Calculated properties

At the B3LYP-D4/C-PCM level, TS3 of F⁻ attack on the Ta-O bond of the TaO(OH)2-OTaO(OH)2 cluster model of Ta2O5 in aqueous solution (4 further explicit waters, etchant at 1 mol/L, a path on which the metal first binds the new group; at this point: Ta-O breaks) shows a Ta–O distance to the leaving group of 3.193 Å and an imaginary frequency (absolute value) of 75 cm⁻¹.
According to ωB97X-D3(BJ), the gas-phase conversion of Ta(CH3O)3(OH)2 to Ta(CH3O)2(OH)3 via protonolysis by H2O with release of CH3OH has a d(Ta-O) for the reacting bond of reactant 1 of 1.89 Å, a Ta-O Mayer BO (reacting bond, reactant 1) of 1.10, a q(Ta) (Hirshfeld, reactant 1) of 0.87 e, a d(H–O) of the reacting bond in the second reactant of 0.96 Å and a MBO(H–O) for the reacting bond in the second reactant of 1.00.